Computed values

Q: What does ωB97M-V/SMD//B3LYP-D4 give for the aqueous cleavage of the Zn-O bond of Zn(OH)(H2O)2-OSn(OH)3 (a cluster model of an oxide of In, Ga, Zn or Sn, such as IGZO or ITO) by water (hydrolysis in pure H₂O, 3 explicit waters in addition to the reactants) (remark: this method missed its lab check; includes the metal's uptake of water; the metal may hold too few waters; forms with a further bridge, which can be much lower, were left out)?
A: The Gibbs free energy of the reactant complex relative to the separated reactants at 25 °C is -68.7 kJ/mol, the activation free energy ΔG‡ for breaking the Zn-O bond at 25 °C (referenced to infinitely separated reactants) is -44.4 kJ/mol and the ΔG(separated reactants → product complex) at 25 °C is -59.2 kJ/mol.

Q: What does rev-vdW-DF2 give for the reaction NH* → H* + N* on Si-terminated CoSi2(111) (remark: not checked against measurements; the surface itself rearranges)?
A: The reaction energy for separately adsorbed reactants and products is 0.59 eV.

Q: What does rev-vdW-DF2//r2SCAN+rVV10 give for the etch step (*O)2SiF2 + MeOH(g) → (*O)SiF2(OCH3) + *OH (MeOH breaking the Si-O back bond) on α-quartz SiO2(0001) with 9.7 geminal silanols per nm² (1.44 nm² cell) (remark: r2SCAN+rVV10 missed its lab check on barriers; a higher saddle may lie on the way)?
A: The ΔE‡ relative to the adsorbed reactants is 1.23 eV, the ΔE‡ measured from the separated reactants is 0.45 eV and the back-reaction barrier is 0.70 eV.

Task: estimate the RPBE//rev-vdW-DF2 result for the dissociation of adsorbed SiCl3OH into adsorbed SiCl3 and OH on the Si-terminated (112) surface of tetragonal MoSi2 (remark: the reactant is unbound in this method, so this means little).
Answer: forward activation barrier from the adsorbed reactant 1.06 eV

Q: What does r2SCAN-D4//ωB97X-D3(BJ) give for the gas-phase electron-impact dissociative ionization AuBr2 + e⁻ → Br⁺ + AuBr + 2e⁻ (remark: not checked against measurements)?
A: The reaction threshold energy from thermochemistry at 0 K is 14.50 eV.

Task: estimate the DD-r2SCAN result for Rh_{i} in baddeleyite-type HfO2 (total magnetic moment 0 μB for q = +1 and 1 μB for q = 0) (remark: one charge is never the lowest (negative U)).
Answer: ΔQ (+1/0) 4.98 amu^½ Å and largest single-atom relaxation between charge states +1 and 0 0.39 angstrom

Q: What does r2SCAN give for the Cu vacancy on fcc Cu(100) (ideal cut) (remark: not checked against measurements)?
A: The attempt frequency ν0 from Vineyard's formula is 30 THz and the TS imaginary frequency (magnitude) is 1.5 THz.

Task: estimate the PBEsol ΔSCF on r2SCAN+rVV10 geometries result for a surface Al atom (bonded to 3 O, and to O of the adsorbate; 0.4 Å above the adsorbate-free surface's top heavy atom) beside reacted acetylacetone (enol) (split into C5H7O2 (on Al) and H (on O)) on clean α-Al2O3(0001) surface (areal coverage of 0.73 per square nanometer) (remark: other products may be lower).
Answer: Al 2p3/2 relative binding energy (substrate line set to zero) 0.01 eV